Computed values

VMo2 (space group #63), Mo_V^0, cell size N_atoms = 36 by PBEsol -> density of states N(E) averaged over approximately E_F ± 0.4 eV 0.574 states/eV per atom
Ca3Pt7Zn2 (space group #12), Ag_Zn, 1 out of 6 by r²SCAN -> energy of substitution 1.26 eV
Zr2V3Ir (space group #166) by r²SCAN -> cell parameter a 5.184 Å, unit cell dimension c 12.77 Å, mass density 8.844 g/cm³, mean NN distance 2.743 Å, mean interatomic distance between zirconium and its 16 nearest neighbouring atoms 3.079 Å
NbMo3 (space group #166), (0001) facet, film thickness 4.6 Å by optB88-vdW (remark: doubtful: it includes the strain energy of another functional's geometry) -> surface energy σ 3.07 J/m^2